First-principles data

| Compound | Space group | Method | Remark | Magnetic moment per atom [μB/atom] |
|---|---|---|---|---|
| GdGaAl22Ge6O48 | P1 | r2SCAN | the magnetic order is undecided | 0.1 |